According to HSE06 hybrid DFT, Rb2CrF5 (space group P4/mmm, #123) (biaxially strained by +4.5% in the (001) plane, cell otherwise fixed) has a frequency of the highest optical mode at Γ in the computed cell of 597.5 cm^-1, a maximum site-projected spin moment of 2.570 Bohr magnetons, a strain energy of 10.31 meV per atom and an avg. in-plane stress (+ = tension) of 1.713 GPa.
According to PBEsol+D3, Ag2HgSiS3Se (space group Cm, #8) has a heat of formation of -0.38 eV/atom.